- Ca2CoTiO6 (P21/c): r²SCAN+U valence-band hole effective mass at an angle of 15° to the reciprocal axis a* 6.9 m0, hole eff. mass (b direction) 8.2 m0, hole mass 15° off the c-axis 8.4 m0
- MnRh5Zn6 (Immm): r²SCAN highest spin moment in any atom-centred sphere 4.02 μ_B